Simulation summary

With r2SCAN+rVV10, we obtain for initially unpassivated copper (110) surface with bromine adsorbed to an areal density of 16.7 atoms/nm² (0.72 nm² cell) (remark: a rebuilt layer, which a real surface needn't reach; from a provisional projection) a mean ICOHP in the starting surface of the copper–copper back bonds that remain intact, surface Cu subsequently bonded to 2 added Br of -0.87 eV and a back-bond strength as mean ICOHP after modification, intact Cu–Cu bonds of surface Cu bonded to 2 added Br of -0.77 eV. With DFT (r2SCAN), we obtain for the Σ11 (113)[1-10] symmetric tilt grain boundary in diamond-cubic Ge a maximum interstitial hole radius (hole center to nearest nucleus) of 3.23 Å. Calculations on a free-standing (101) film of 8 cation layers cut from polar orthorhombic (Pca21) HfO2 (polar axis c, with 3 × (O added as a peroxide) on each face per 36 Å² cell) with r2SCAN+rVV10 (remark: not checked against measurements; includes the effect of the field from its faces' net charge; it may have no barrier to the lower form; only metastable) yield an excess normal force per unit width per face along the 5.01 Å cell edge (positive in tension) of -1.45 N/m, a surface excess stress per side of the slab, at right angles to the 5.01 Å cell axis (negative if compressive) of 1.30 N/m and an abs. excess shear stress (per face, along the 5.01 Å cell axis) of 0.39 N/m. With transition-state theory on r2SCAN+rVV10, we obtain for the reaction MoOF4 → MoOF3* + F* at a full inhibitor layer of acetic acid (bound by AcOH + NH2* → C2H3O2* + NH3; 4.3 per nm²), less one molecule per cell, on amorphous Si3N4 film surface with NH2 and NH site densities of 4.3 and 4.3 nm⁻², respectively (1.16 nm² cell, gas at 10 Pa) (remark: not checked against measurements; from a constrained structure, not a true saddle; its edge-sharing tetrahedra may be unusually reactive; one patch of a glass that a learned potential made; the slab has a lower form; the true top may be higher; with estimated vibrations) a log10 of the first-order pre-exponential factor for reaction of the adsorbed species in s⁻¹ at 400 °C of 12.7 and a log10(k/s⁻¹) from the adsorbed state at 400 °C of 4.9. With optB88-vdW//rev-vdW-DF2, we obtain for *SiH2CH3 → *SiHCH3 + *H on the Ni/Si-terminated NiSi(111) facet (remark: the same calculation in rev-vdW-DF2 missed its lab check) a reaction barrier measured from the adsorbed reactant of 0.54 eV. Calculations on the 14 O atoms (those within 4 Å of the defect) at an O vacancy (charge +2; the missing O was bonded to 1 In and 2 Ga; nearest metals Ga at 1.7 Å, Ga at 1.9 Å, In at 2.2 Å, In at 3.2 Å and Ga at 3.5 Å) in amorphous indium gallium oxide with an atomic In:Ga ratio of 1:2 with DFT (r2SCAN) (remark: not checked against measurements; a learned potential made the glass; without the cell's charged background, about 0.2 eV higher per unit of positive charge) yield an average O 1s XPS binding-energy shift (initial-state approximation, referenced to the same atoms without the defect) of 0.14 eV. With r2SCAN + SOC, we obtain for RbAu5 (P6/mmm) (r2SCAN structure) a resistivity–mean free path product for transport along a, constant-λ approximation of 23.4 ×10⁻¹⁶ Ω m², a product of bulk resistivity and electron mean free path for current along c, with constant mean free path of 15.4 ×10⁻¹⁶ Ω m² and a ρ×λ figure of merit (constant mean free path, from the isotropic average of the conductivity tensor) of 20.0 ×10⁻¹⁶ Ω m². Calculations on the dissociation step c-CH(SiCl2)CHCHCHCH(ad) → c-C5H5(ad) + SiCl2(ad) on the Si-terminated (011) face of MnP-structured RhSi (axis convention b < a < c) with RPBE//rev-vdW-DF2 (remark: not checked against measurements) yield a reaction energy at infinite separation of the adsorbed species of 0.20 eV. With hybrid DFT (HSE06), we obtain for Te on Si's site next to a vacancy of Si in diamond cubic Si (Fd-3m) (charge -1, spin 1/2, about Cs symmetry, nucleus: Si with 4 Si at 2.36 to 2.41 Å, 2.41 Å from the atom with the most spin, mean of 2 alike) (remark: the isotropic part lacks core polarization) a weakest principal silicon-29 hyperfine coupling of -35.3 MHz, a ²⁹Si hyperfine parameter A_2 (principal values ordered by magnitude) of -37.2 MHz and a ²⁹Si A-tensor eigenvalue of greatest magnitude of -53.2 MHz. Calculations on a Si atom (in Cl2Si; bonded to 2 Cl, and to O and Ru of the surface) of reacted SiCl4 (split into Cl2Si (on O and Ru) and 2 × Cl (on Ru)) on Ru(0001)-(2×2) with 0.25 ML of O in hcp sites (coverage 0.99 per nm²) with r2SCAN on r2SCAN+rVV10 geometries (remark: other products may be lower) yield a net Bader charge of the silicon atom in the ground state of 2.26 e, a q_Bader(Si) with the core hole (hole charge included) of 1.65 e and a change in adsorbate Bader electron population from the ground state to the core-hole state (overestimates electron transfer) of 1.20. Calculations on the P21/c monoclinic phase of HfO2 with Sr dopants at 3.12% of cation sites and charge-neutralizing O vacancies at 1.56% of sites (clamped to the polar phase's (001) plane at -1% biaxial strain, in its own lowest orientation, one quasi-random Hf31SrO63 cell) with HSE06 on r2SCAN+rVV10 geometries (remark: not checked against measurements) yield a top of the occupied states relative to that of the polar orthorhombic Pca2_1 film, anion-aligned of -0.03 eV and an anion-aligned conduction band edge, with the polar Pca21 film's conduction band edge as zero of 0.11 eV. Calculations on the deposition reaction IrH(PF3)4 + AlH(CH3)2 → IrAl + 4 PF3 + 2 CH4 (solid IrAl, all other species gaseous) with ωB97M(2) with measured sublimation enthalpies and rev-vdW-DF2's formation energy of the solid (remark: the same calculation in ωB97M-V missed its lab check) yield a reaction enthalpy at 298 K of -0.33 eV. Calculations on the reaction SiCl4 → SiCl3* + Cl* on dehydrated surface of amorphous SiO2 bearing strained, exposed Si centers and 1.4 free OH groups per square nanometer (1.45 nm² cell, gas at 10 Pa) with transition-state theory on optB88-vdW//r2SCAN+rVV10 (remark: r2SCAN+rVV10 missed its lab check on sticking probabilities; one patch of a glass that a learned potential made; the slab has a lower form; with estimated vibrations) yield a log10(k/s⁻¹) from the adsorbed state at 250 °C of 1.4. Calculations on a gold dopant on a gallium site in GaN (gallium mononitride) (charge -2) with DFT (r2SCAN) (remark: such values missed their lab check, which had only other elements) yield an initial-state E_B(defective) − E_B(pristine) for Ga 2p, averaged over 3 atoms 3.1 Å from the defect center of -0.87 eV, an initial-state E_B(defective) − E_B(pristine) for Ga 2p, averaged over 6 atoms 3.2 Å from the defect center of -0.94 eV and an initial-state E_B(defective) − E_B(pristine) for Ga 2p, averaged over 2 atoms 3.3 Å from the defect center of -0.94 eV. Calculations on gaseous TaO2F (name: fluorodioxotantalum) with ωB97X-D3(BJ) yield an E_ZPE of 0.210 eV. With PBE0-D3(BJ), we obtain for gaseous CH3NCCH2 a shortest C-H distance of 1.080 Å, a maximum C-H bond length of 1.09 Å, a C-C distance of 1.31 Å, a shortest C-N distance of 1.210 Å and a maximum C-N bond length of 1.45 Å. Calculations on the second intermediate in the aqueous cleavage of the Si-O bond of Si(OH)F2-OSiH3 (a cluster model of SiO2) by water (helped by HF) (3 further explicit waters, etchant at 1 mol/L, associative path; at this point: adduct) with ωB97M-V/SMD//B3LYP-D4 yield a Wiberg bond index (WBI) for the Si-O bond to the departing group of 0.62, an IAO net charge q(Si) of the central atom of 1.95 e and an IAO charge q(O) of the leaving atom of -0.99 e. Calculations on TiSi2 (titanium disilicide) (Fddd, #70) (C54 structure, axes b < a < c, in biaxial tension in (100), equal strains in the plane, free along its normal) with DFT (r2SCAN) yield an interatomic distance of the most elongated Ti-Si neighbor pair at 0% applied biaxial strain of 2.545 Å, an interatomic distance of the most elongated Ti-Si neighbor pair at 0.8% applied biaxial strain of 2.564 Å, an interatomic distance of the most elongated Ti-Si neighbor pair at 2% applied biaxial strain of 2.592 Å, an interatomic distance of the most elongated Ti-Si neighbor pair at 4% applied biaxial strain of 2.640 Å, an interatomic distance of the most elongated Ti-Si neighbor pair at 6% applied biaxial strain of 2.687 Å and an interatomic distance of the most elongated Ti-Si neighbor pair at 8% applied biaxial strain of 2.735 Å. Calculations on a suspended (100)-oriented film, 0.95 nm in thickness, of Rh (elemental rhodium) (Fm-3m, #225) (5 atomic layers, 300 K, current along [011]) with PBEsol on rescaled r2SCAN geometries (remark: not checked against measurements) yield a ballistic conductance per width G/W at -0.2 eV relative to the Fermi level of 23.3 G₀/nm, a ballistic conductance per width G/W at -0.1 eV relative to the Fermi level of 22.3 G₀/nm, a ballistic conductance per width G/W at +0.1 eV relative to the Fermi level of 23.6 G₀/nm and a ballistic conductance per width G/W at +0.2 eV relative to the Fermi level of 23.6 G₀/nm. Calculations on an added Ge atom in a-SiCN:H (H content 39 at.%) (charge +1, mean over cells' lowest sites) with DFT (r2SCAN) (remark: the glass is a bond-switching model) yield a q_Bader(Ge) of 0.71 e and a spin moment of the whole cell (N↑ − N↓) of 1 Bohr magnetons. Calculations on an In atom (bonded to 6 O at 2.10 to 2.30 Å) in amorphous InGaZnO_x (In/Ga/Zn molar ratio 5/1/6) (defect-free, quenched sample 3) with HSE06 on r2SCAN geometries (remark: such values missed their lab check, which had only other elements; a learned potential made the glass) yield a ¹¹⁵In C_Q of -93 MHz. With ωB97M-V//ωB97X-D3(BJ), we obtain for the gas-phase dissociation SnH3(OiPr)⁺ → SnH2(OiPr) + H⁺ (remark: not checked against measurements) an energy of dissociation at 0 K of 7.70 eV. Calculations on the gas-phase reaction Mo(NMe2)4 + NH3 → Mo(NH2)(NMe2)3 + HNMe2 with PBE0-D3(BJ) (remark: not checked against measurements; the barrier from the reactants' complex may be much higher) yield a Δ‡H (one step, 298 K, from separated reactants) of 50.5 kJ/mol and a single-step activation entropy from isolated reactants at T = 298 K, p = 1 bar of -162 J/(mol K). Calculations on the reaction [C5H7O2]* + MoCp2H2 → H* + [C5H7O2]MoH(C5H5)2* (MoCp2H2 = bis(cyclopentadienyl)dihydridomolybdenum) at a full inhibitor layer of acetylacetone (enol) (bound by Hacac → C5H7O2* + ½ H2; 3.3 per nm²), less one molecule per cell, on clean Mo(110) (1.54 nm² cell) with rev-vdW-DF2//r2SCAN+rVV10 (remark: not checked against measurements; from a constrained structure, not a true saddle) yield a transition-state energy referenced to the reactants at infinite separation of 4.46 eV and an E_TS − E_IS, with the adsorbed state as initial state (IS) of 5.15 eV. With RPBE//rev-vdW-DF2, we obtain for the reaction Ru(acac)* + H* → Ru* + Hacac* on Ru/Si-terminated CsCl-type RuSi(110) (Hacac: acetylacetone (enol), acac: acetylacetonate) (remark: this method puts whole depositions too far uphill) a reaction energy at infinite separation of the adsorbed species of 1.53 eV. With r2SCAN+rVV10, we obtain for polar orthorhombic (Pca21) Hf0.5Zr0.5O2 with Pb on 9.38% of the cation sites and compensating vacancies on 4.69% of the O sites (stress-free, one quasi-random Zr15Hf14Pb3O61 cell, single domain, axis 1 the long one and 3 along the polarization as counted from fluorite) (remark: not checked against measurements) a piezoelectric modulus e33 of -1.53 C m⁻², a piezoelectric modulus e31 of -1.70 C m⁻², a piezoelectric modulus e32 of -2.20 C m⁻², a piezoelectric modulus e15 of -0.29 C m⁻² and a piezoelectric modulus e24 of 0.58 C m⁻². With HISS + transition-state theory with r2SCAN prefactors, we obtain for V_O defect in amorphous InGaZnO4 with a low density of 5.53 g/cm³ (168-atom sample no. 4) (remark: a learned potential made the glass; not checked against measurements; corrected for the glass's own relaxation) an E_a from an Arrhenius fit of the defect diffusivity over 100–400 °C, charge state +2 of 1.39 eV and a log10 of the diffusion pre-exponential factor D_0 in cm²/s, charge state +2, 100 to 400 °C of -0.2. Calculations on the gas-phase dissociative ionization e⁻ + InMe2(NH2) → InMe2 + NH2⁺ + 2 e⁻ with ωB97M-V//ωB97X-D3(BJ) (remark: not checked against measurements) yield a 0 K thermochemical threshold energy of 14.41 eV. Calculations on an O atom (bonded to 2 Ga and 1 Zn; 3.21 Å from the defect) at interstitial H (charge +1; as a hydroxyl; nearest metals Zn at 2.5 Å, In at 2.6 Å, Ga at 2.6 Å, In at 2.7 Å and In at 3.0 Å) in amorphous InGaZnO_x (In/Ga/Zn molar ratio 4/1/1) with LAK on r2SCAN geometries (remark: such values missed their lab check; a learned potential made the glass) yield a nuclear quadrupole coupling constant C_Q of ¹⁷O of 3.88 MHz. With ωB97X-D3(BJ), we obtain for gaseous BaH2⁺ (doublet, rearranged, cation of: barium dihydride) a Hirshfeld partial charge on barium of 0.91 e, a Hirshfeld charge on each H atom of 0.04 e, a Hirshfeld N_α − N_β for the Ba atom of 0.98 and an unpaired spin population on each hydrogen from Hirshfeld analysis of 0.01. With optB88-vdW//rev-vdW-DF2, we obtain for the reaction Sc(MeCp)3(g) + 9/4 [AlH(CH3)2]2(g) → Al3Sc(s) + 3/2 Al(CH3)3(g) + 3 cyclo[C(CH2)CHCHCHCH](g) + 3/2 H2(g) + 9/2 CH4(g) (remark: this method missed its lab check, putting depositions too far uphill) a reaction energy (electronic) of 4.39 eV, a reaction free energy at 200 °C with each gas at 1 bar of -0.30 eV, a reaction free energy at 300 °C with each gas at 1 bar of -1.22 eV and a reaction free energy at 400 °C with each gas at 1 bar of -2.12 eV. With r2SCAN+rVV10, we obtain for a free-standing (111) film of 3 cation layers cut from polar orthorhombic (Pca21) Hf0.5Zr0.5O2 (polar axis c, Hf and Zr in alternate planes, with 4 H2O taken up on each face per 45 Å² cell) (remark: not checked against measurements) a percent change in the distance between cation planes 1 and 2 with respect to the bulk (counting from the positively polarized surface) of 1.1 % and a percent change in the distance between cation planes 2 and 3 with respect to the bulk (counting from the positively polarized surface) of 0.2 %.